Computed values

(-111)-oriented monoclinic ZrO2 after surface hydroxylation (4.5 × 10¹⁴ OH/cm² in bridging sites), surface Zr atom (bonded to 6 O, and to Cl of the adsorbate; 1.6 Å below the adsorbate-free surface's top heavy atom; one of 2 alike) beside the adsorbed product of the step O-H* + BCl3 → O-BCl2* + HCl, coverage 0.75 per nm² | r2SCAN+rVV10 (remark: the product may have lower forms) | shortest bond length Zr-O 2.01 Å | longest bond length Zr-O 2.30 Å | bond length Zr-Cl (to the adsorbate) 2.85 Å